Calculated properties

formula; space group; case; method; remark; result
Al substituting for Co at the Σ9 (221)[1-10] symmetric tilt grain boundary in fluorite CoSi2; -; one solute atom per 1.27 nm²; r2SCAN; "not checked against measurements; the fracture surfaces are metastable"; "free-surface minus interface segregation energy per solute atom (Rice-Wang, negative = embrittling), with the most stable site on either fracture surface -1.06 eV; W_sep(segregated) − W_sep(clean), solute at the lowest-energy site on either fracture surface -0.13 J/m2; solute segregation energy to the free surface of CoSi2, substitutional bulk reference, most favourable site on either fracture surface (negative favours segregation) -1.88 eV"
B20 CoSi; P213; Pt on Co's site; RPBE; "a doubtful electronic state; not checked against measurements"; "lowest principal elastic dipole moment (positive sign: defect expands the lattice) 8.8 eV; intermediate eigenvalue of the elastic dipole tensor (positive for lattice expansion) 8.8 eV; largest eigenvalue of the defect force-dipole tensor (positive when the defect expands the lattice) 10.6 eV"
clean copper (111) surface; -; "reaction Hf(NEtMe)4 → Hf(NEtMe)3* + NEtMe* (Hf(NEtMe)4 = tetrakis(ethylmethylamido)hafnium) at a full inhibitor layer of pyridine (bound by pyridine → C5H4N* + ½ H2; 4.7 per nm²), 1.48 nm² cell"; optB88-vdW//r2SCAN+rVV10; "not checked against measurements; a surface atom is drawn up, over an unknown barrier; from a constrained structure, not a true saddle"; "ΔE‡ relative to the separated reactants 2.43 eV; reaction barrier from the adsorbed state 3.37 eV; E_TS(inhibited) − E_TS(uninhibited), each at its best site 3.53 eV"
Si(001) with an overlayer of SiO2 (model 2); -; "Si atom (bonded to 3 O at 1.63 to 1.66 Å and 1 Si at 2.42 Å; 0.0 Å from the defect's centre; at the interface) at a Si dangling bond (backed by two O and one Si) (charge +1; at the interface) in a stack"; r2SCAN ΔSCF on HSE06 geometries; "atoms' shifts narrowly missed their lab check; one small model of the interface; the defect has rebonded away from its first site; the frozen core made Si's shifts 12% too large in test molecules"; Si 2p BE shift (zero at the mean line inside defect-free Si) 3.38 eV
clean (110) surface of RuAl; -; "C atom (bonded to 3 F and C; one of 2 alike) of intact adsorbed hexafluoroacetylacetone (enol), coverage 1.00 per nm²"; RPBE ΔSCF on r2SCAN+rVV10 geometries; not checked against measurements; core-level C 1s binding-energy shift (relative to C bonded to 3 F and C in gaseous Hhfac, 1.32, 1.34, 1.35 and 1.54 Å from its heavy neighbours, after adding the adsorbate-free surface's work function) -2.46 eV
tricarbonyl(1,3-cyclohexadiene)ruthenium adsorbed on diamond(100)-(2×1), with one H on each dimer atom; -; coverage 0.99 per nm², intact; ωB97M-V//r2SCAN+rVV10; not checked against measurements; adsorption energy E_ads (negative = exothermic) -0.64 eV
N vacancy near the interface of Si3N4 on the polar faces of GaN; -; 6.0 Å into the GaN from interface 2, the N face, (000-1), of GaN against Si3N4, at a site bonded to 4 Ga; HSE06; "one site in one model; this method missed its lab check"; isotropic hyperfine coupling constant A_iso of the 69Ga nucleus with the most spin density, charge state 0 843.1 MHz
the reaction RuHCl(CO)3* + H* → RuCl(CO)3* + H2* on Ru(0001); -; -; harmonic transition-state theory on r2SCAN+rVV10//rev-vdW-DF2; "the same calculation in rev-vdW-DF2 missed its lab check on barriers; only an estimate, as no saddle converged"; 300 °C reverse rate constant per site at unit coverages, log10(k/s⁻¹) 7.4
bare TiN(100); -; "reaction [C4H3S]* + MoO2Cl2 → Cl* + [C4H3S]MoO2Cl* at a full inhibitor layer of thiophene (bound by thiophene → C4H3S* + ½ H2; 3.9 per nm²), 1.78 nm² cell"; optB88-vdW//r2SCAN+rVV10; "not checked against measurements; its electronic state is in doubt; other bonds change too"; reaction energy from the separated reactants to the adsorbed products -2.07 eV
gaseous Mo(NtBu)(OH)⁺; -; triplet, cation of: (tert-butylimido)(hydroxo)molybdenum; B2GP-PLYP-D3(BJ)//ωB97X-D3(BJ); "the singlet is spin-contaminated, so the true gap is probably about twice this; spin-contaminated"; singlet energy relative to the triplet (without ZPE) 0.09 eV
clean tungsten (110) surface; -; "tricarbonyl(trimethylenemethane)ruthenium adsorbed on a full inhibitor layer of aniline (bound by aniline → C6H6N* + ½ H2; 2.0 per nm²), 1.48 nm² cell"; optB88-vdW//r2SCAN+rVV10; "not checked against measurements; the adsorbed molecule has taken so much charge that it has all but reacted"; adsorption energy of the intact molecule, negative when bound -4.31 eV
amorphous phase of In-Ga-Zn-O with 2:1:2 cation stoichiometry; -; "O atom (bonded to 4 In and 1 Zn; 3.86 Å from the defect) at an O vacancy (charge 0; the missing O was bonded to 2 Ga and 1 Zn; nearest metals Ga at 1.4 Å, Ga at 1.7 Å, Zn at 2.0 Å, Zn at 3.0 Å and In at 3.2 Å)"; HSE06 on r2SCAN geometries; "such values missed their lab check; a learned potential made the glass"; electric quadrupole coupling constant C_Q of the O-17 nucleus 1.55 MHz
gas-phase DEA pathway of TaCl2(NH2) with TaCl2⁻ as the ionic fragment and NH2 as the neutral fragment; -; -; PBE0-D3(BJ)//ωB97X-D3(BJ); "not checked against measurements; a ground state's spin is unsure"; thermochemical threshold E_th(0 K) 2.98 eV
amorphous phase of In-Ga-Zn-O with 3:1:1 cation stoichiometry; -; "O atom (bonded to 3 In; to 4 In without the defect; 3.31 Å from the defect) at an O vacancy (charge +2; the missing O was bonded to 3 In and 1 Ga; nearest metals Ga at 2.1 Å, In at 2.5 Å, In at 2.5 Å, In at 2.7 Å and In at 3.3 Å)"; r2SCAN; "not checked against measurements; a learned potential made the glass; without the cell's charged background, about 0.2 eV higher per unit of positive charge; with the core hole its sign may differ"; "initial-state oxygen 1s core-electron binding energy minus its mean value in the film without defects -0.09 eV; O 1s binding energy shift without final-state effects, relative to the same atom in the absence of the defect -0.07 eV"
Ga-Zn-O in the amorphous phase (Ga:Zn at. ratio 2:1); -; "Ga atom (with a share of the trapped electrons; neighbours O at 1.86, 1.94 and 1.95 Å; nearest metal Ga at 2.53 Å; 1.42 Å from the defect) at an O vacancy holding one H (charge -1; as H on metal; the missing O was bonded to 3 Ga; nearest metals Ga at 1.4 Å, Ga at 1.6 Å, Ga at 2.2 Å, Ga at 3.4 Å and Zn at 3.4 Å)"; r2SCAN; "not checked against measurements; a learned potential made the glass; metals trap two of the electrons, and in HSE06 such forms are almost never as stable as charge +1; without the cell's charged background, about 0.2 eV higher per unit of positive charge; with the core hole its sign may differ"; "initial-state gallium 1s core-electron binding energy minus its mean value in the film without defects -0.06 eV; Ga 1s binding energy shift without final-state effects, relative to the same atom in the absence of the defect -0.28 eV"
hexagonal SiC; P6_3mc, No. 186; one In atom replacing one Si atom at the (3,1)-type single Shockley SF on (0001), 4H polytype, Zhdanov numbers counted towards the Si face, charge -1; r2SCAN (VASP); -; "Q_Bader(In), site nearest the fault plane 1.2 e; closest indium–carbon contact at the position nearest the plane of the fault 2.119 angstrom; off-center displacement of In at the site closest to the fault plane 0.01 angstrom; Bader charge of In far from the fault 1.2 e; shortest nearest-neighbour distance d(In–C) at a site remote from the fault 2.121 angstrom; distance of the In atom from its ideal site in the bulk-like region far from the fault 0.01 angstrom"
pseudomorphic Re on clean TiC(100); -; -; PBEsol; the same calculation in r2SCAN+rVV10 missed its lab check on wetting; "ΔE_f (ML 1) per atom vs. unstrained bulk metal, negative for wetting 1.88 eV; layer 2 addition energy per atom, relative to the equilibrium bulk metal -0.98 eV; layer 3 addition energy per atom, relative to the equilibrium bulk metal 0.80 eV; Δγ = (E_ML/sub − E_sub − N E_bulk)/A 3.22 J/m2; mean adatom binding energy in the first ML, gas-phase atom reference (positive = bound) 6.91 eV"
cubic Mo; Im-3m, No. 229; [1-11]-oriented step edge on the (110) face, unreconstructed, one layer high; PBEsol; the same calculation in r2SCAN+rVV10 missed its lab check; step formation energy β per unit length extrapolated to infinite terrace width from 6.4–14.0 Å wide terraces 167.4 meV/Å
Ge; -; Ta(i); DD-RSH-CAM; "an unsure finite-size correction; a lower state may be missing; this method missed its lab check on levels"; zero-phonon energy for hole capture at a centre of charge 0 0.51 eV
unsupported 6-cation-layer (001) slab cleaved from ferroelectric o-ZrO2 (Pca21); -; polar axis c, with 1 × (O replaced by N on the positive face and H⁺ added on the negative face) per 27 Å² cell; LDA on r2SCAN+rVV10 geometries; "not checked against measurements; sensitive to the arrangement of H"; vacuum level offset ΔE_vac (positive polar face minus negative polar face) 1.26 eV
amorphous In-Ga-Zn oxide (In:Ga:Zn = 2:1:3); -; "In atom (neighbours O at 2.12, 2.13, 2.17 and 2.26 Å; nearest metal In at 3.16 Å; 2.06 Å from the defect) with the most spin in its sphere at an O vacancy (charge +1; the missing O was bonded to 2 In and 1 Zn; nearest metals In at 2.1 Å, In at 2.3 Å, Zn at 2.3 Å, In at 3.0 Å and In at 3.2 Å)"; r2SCAN; "not checked against measurements; a learned potential made the glass; this method's Ga and In couplings were 30 to 70% too small in two measured radicals; the isotropic part lacks core polarization; this form is never the stable one in HSE06"; "¹¹⁵In Fermi contact hyperfine coupling 3321 MHz; weakest principal hyperfine coupling to the indium-115 nucleus 3243 MHz; ¹¹⁵In HFCC (intermediate-magnitude principal component) 3244 MHz; largest-magnitude principal value of the ¹¹⁵In hyperfine tensor 3475 MHz"
amorphous HfO2 on amorphous Al2O3; -; mean line of the regular O atoms inside the amorphous HfO2 in a stack; PBEsol on HSE06 geometries; one small model of the interface; site-to-site standard deviation of the initial-state O 1s binding energy shift 0.29 eV
a-In2O3; -; In atom (bonded to 6 O at 2.07 to 2.40 Å), defect-free, quenched sample 2; r2SCAN with semicore states; "such values missed their lab check, which had only other elements; a learned potential made the glass; the sign means little, as η is near 1"; QCC C_Q for In-115 175 MHz
hexagonal GaN; P6_3mc, No. 186; N vacancy at the pure-edge threading dislocation with b = a, Burgers vector 1/3⟨11-20⟩, line along [0001], glide plane (1-100), core structure: 5/7 ring, one defect per 10.4 Å of line; HSE06 on r2SCAN geometries; the same calculation in r2SCAN missed its lab check in Si; "defect–dislocation interaction energy, attraction counted as positive, Fermi energy 1.6 eV above the valence band edge 2.58 eV; defect–dislocation interaction energy, attraction counted as positive, Fermi energy 2.8 eV above the valence band edge 4.18 eV"
V_O defect in amorphous InGaZnO4 with a low density of 5.53 g/cm³; -; 168-atom sample no. 1; HISS + transition-state theory with r2SCAN prefactors; "a learned potential made the glass; not checked against measurements"; "effective activation energy of defect diffusion, charge state +2, 100 to 400 °C 1.57 eV; common logarithm of the pre-exponential diffusion constant D₀ in cm² s⁻¹, charge state +2, 100 to 400 °C -1.6"
amorphous In-Ga-Zn oxide (In:Ga:Zn = 5:1:3); -; "O atom (bonded to 4 In; 3.14 Å from the defect) at interstitial H (charge -1; as a hydroxyl; nearest metals Zn at 2.4 Å, In at 2.6 Å, In at 2.7 Å, In at 2.7 Å and In at 2.8 Å)"; LAK on r2SCAN geometries; "such values missed their lab check; a learned potential made the glass; it may ionize in a larger cell; metals trap two of the electrons, and in HSE06 such forms are almost never as stable as charge +1; the sign means little, as η is near 1"; electric quadrupole coupling constant C_Q of the O-17 nucleus 2.54 MHz
gaseous Ta(NtBu)Br3⁻; -; doublet, anion of: tribromo(tert-butylimido)tantalum; ωB97X-D3(BJ); -; maximum Br-Ta-N angle 113 °
amorphous TiO2 with 4.1×10¹⁴ OH/cm²; -; reaction O-H* + TiCl4 → O-TiCl3* + HCl, 1.46 nm² cell, gas at 10 Pa; transition-state theory on ωB97M-V//r2SCAN+rVV10; "not checked against measurements; one patch of a glass that a learned potential made"; "k_B T² d ln k_des/dT for the gaseous product at 250 °C 0.39 eV; log10 of the desorption rate constant of the gaseous product in s⁻¹ at 250 °C 11.5"
intermediate 1 in the scission of the Si-Sn bond of SiGeSn (cluster model SiH2(OH)-SnH3) by the HF2⁻ anion in an aqueous medium; -; "3 further explicit waters, etchant at 1 mol/L, direct path with no adduct; at this point: with the bond broken and a new group on the center"; ωB97M-V/SMD//B3LYP-D4; -; "partial charge on the central Si from IAO population analysis 1.43 e; leaving Sn atom charge (IAO) -0.13 e; Wiberg bond index (WBI) for the new Si-F bond 0.59"
reaction ClO2F(g) + e⁻ → ClOF⁺(g) + O⁻(g) + e⁻; -; -; CCSD(T)//ωB97X-D3(BJ); not checked against measurements; thermochemical threshold E_th(0 K) 12.33 eV
gaseous Fe(C4H6)(CO); -; name: (butadiene)(carbonyl)iron; ωB97X-D3(BJ); -; zero-point energy E_ZP 2.601 eV
the aqueous cleavage of the Si-O bond of SiF3-OPO(OH)2 (a cluster model of phosphosilicate glass) by F⁻; -; 3 further explicit waters, etchant at 1 mol/L, associative path; LC-ωPBE-D3(BJ)/SMD//B3LYP-D4; "this method missed its lab check; no saddle was found, so a constrained structure stands in for it"; free energy of the Si–O bond-forming transition state TS1 relative to the isolated reactants at 25 °C -21.0 kJ mol⁻¹